Calculated properties

Calculations on Nb3IrNi2 in P4/mmm with PET-OMat-S (machine-learned potential) yield a G_Hill of 62.36 GPa, a VRH Young's modulus of 169.4 GPa, a single-crystal elastic constant C11 of 311.8 GPa, a single-crystal elastic constant C12 of 110.5 GPa, a single-crystal elastic constant C13 of 172.2 GPa and a single-crystal elastic constant C33 of 260.6 GPa.

With PET-OMat-S (machine-learned potential), we obtain for MgSr2Al7 in P-4m2 a G_Hill of 28.81 GPa, a VRH Young's modulus of 72.36 GPa, a single-crystal elastic constant C11 of 83.91 GPa, a single-crystal elastic constant C12 of 27.18 GPa, a single-crystal elastic constant C13 of 30.76 GPa and a single-crystal elastic constant C33 of 101.5 GPa.

With PET-OMat-S (machine-learned potential), we obtain for Zn6S2Se3Te in P3m1 a G_Hill of 25.60 GPa, a VRH Young's modulus of 66.60 GPa, a single-crystal elastic constant C11 of 91.05 GPa, a single-crystal elastic constant C12 of 40.89 GPa, a single-crystal elastic constant C13 of 31.84 GPa and a single-crystal elastic constant C33 of 110.4 GPa.

With PET-OMAD-S (machine-learned potential), we obtain for Hf2RuN3 in Immm a G_Hill of 88.97 GPa, a VRH Young's modulus of 238.9 GPa, a ν_VRH of 0.342, an aggregate compressional wave velocity V_P of 5.389 km s⁻¹, a shear sound speed (polycrystalline) of 2.639 km s⁻¹ and a Debye temperature from elastic wave velocities of 398.8 K.

With PET-MAD-S 1.6 (machine-learned potential), we obtain for Al3Zn2Sn in P4/mmm a G_Hill of 15.61 GPa, a VRH Young's modulus of 43.51 GPa, a single-crystal elastic constant C11 of 114.5 GPa, a single-crystal elastic constant C12 of 63.00 GPa, a single-crystal elastic constant C13 of 47.07 GPa and a single-crystal elastic constant C33 of 85.46 GPa.

With PET-MAD-S 1.6 (machine-learned potential), we obtain for In2SnS5 in P1 a G_Hill of 10.59 GPa, a VRH Young's modulus of 26.53 GPa, a ν_VRH of 0.253, an aggregate compressional wave velocity V_P of 2.998 km s⁻¹, a shear sound speed (polycrystalline) of 1.725 km s⁻¹ and a Debye temperature from elastic wave velocities of 184.2 K.

Calculations on SrYNO in P4/mmm with SevenNet-0 (machine-learned potential) yield a G_Hill of 68.58 GPa, a VRH Young's modulus of 170.1 GPa, a single-crystal elastic constant C11 of 230.8 GPa, a single-crystal elastic constant C12 of 84.03 GPa, a single-crystal elastic constant C13 of 55.62 GPa and a single-crystal elastic constant C33 of 155.5 GPa.

With PET-OMAD-S (machine-learned potential), we obtain for CaPb4S5 in Immm a G_Hill of 27.27 GPa, a VRH Young's modulus of 70.11 GPa, a ν_VRH of 0.286, an aggregate compressional wave velocity V_P of 3.659 km s⁻¹, a shear sound speed (polycrystalline) of 2.004 km s⁻¹ and a Debye temperature from elastic wave velocities of 227.0 K.

With PET-OMat-S (machine-learned potential), we obtain for LiBaAlBi2 in I-4m2 a G_Hill of 12.65 GPa, a VRH Young's modulus of 33.47 GPa, a single-crystal elastic constant C11 of 56.82 GPa, a single-crystal elastic constant C12 of 12.22 GPa, a single-crystal elastic constant C13 of 24.74 GPa and a single-crystal elastic constant C33 of 46.19 GPa.

With SevenNet-l3i5 (machine-learned potential), we obtain for LaBiSc2O6 in R3 a G_Hill of 58.08 GPa, a VRH Young's modulus of 148.9 GPa, a single-crystal elastic constant C11 of 231.8 GPa, a single-crystal elastic constant C12 of 111.3 GPa, a single-crystal elastic constant C13 of 65.27 GPa and a single-crystal elastic constant C33 of 135.8 GPa.

Calculations on Y3BiO2S4 in Cm with SevenNet-0 (machine-learned potential) yield a G_Hill of 26.65 GPa, a VRH Young's modulus of 72.36 GPa, a highest Γ-point phonon frequency of the simulation cell of 513.7 cm-1, a ν_VRH of 0.358, an aggregate compressional wave velocity V_P of 4.798 km s⁻¹ and a shear sound speed (polycrystalline) of 2.259 km s⁻¹.

Calculations on Nb2WB6 in R-3m with PET-OMat-S (machine-learned potential) yield a G_Hill of 184.0 GPa, a VRH Young's modulus of 452.1 GPa, a single-crystal elastic constant C11 of 570.8 GPa, a single-crystal elastic constant C12 of 132.1 GPa, a single-crystal elastic constant C13 of 176.6 GPa and a single-crystal elastic constant C33 of 404.2 GPa.

With MACE-MPA-0 (machine-learned potential), we obtain for RbAg3Te2 in P-3m1 (remark: doubtful: it relaxed to a cell whose proportions differ from the given one's by over 8%) a G_Hill of 6.23 GPa, a VRH Young's modulus of 15.85 GPa, a single-crystal elastic constant C11 of 21.69 GPa, a single-crystal elastic constant C12 of 8.37 GPa, a single-crystal elastic constant C13 of 8.08 GPa and a single-crystal elastic constant C33 of 14.05 GPa.

Calculations on ordered PtS0.5Se0.5 in P-4m2 with r2SCAN yield a G_Hill of 29.46 GPa, a VRH Young's modulus of 82.19 GPa, a single-crystal elastic constant C11 of 189.7 GPa, a single-crystal elastic constant C12 of 53.63 GPa and a single-crystal elastic constant C13 of 117.4 GPa.

With PBEsol, we obtain for Cu2GeS2Te in Imm2 a G_Hill of 31.56 GPa, a VRH Young's modulus of 83.02 GPa, a ν_VRH of 0.315, an aggregate compressional wave velocity V_P of 4.689 km s⁻¹, a shear sound speed (polycrystalline) of 2.435 km s⁻¹ and a Debye temperature from elastic wave velocities of 297.2 K.

Calculations on ordered Sn0.6Si0.4 in R3m with PET-OMAD-S (machine-learned potential) yield a G_Hill of 24.31 GPa, a VRH Young's modulus of 63.24 GPa, a single-crystal elastic constant C11 of 89.05 GPa, a single-crystal elastic constant C12 of 36.59 GPa, a single-crystal elastic constant C13 of 31.34 GPa and a single-crystal elastic constant C33 of 99.87 GPa.